Simulation summary

Within HSE, Hg substituting for Cd (site 3 of 3) in Cd3Zn2S3Te2 (Cm) (1 in 9) (remark: doubtful: it includes the strain energy of another functional's geometry) is found to have a substitution energy E_sub of 0.94 eV.
Within SevenNet-0 (machine-learned potential), Sc2MoSi2 (P4/mbm) (remark: without LO-TO splitting) is found to have a maximum zone-center phonon frequency (no LO-TO splitting) of 384 1/cm.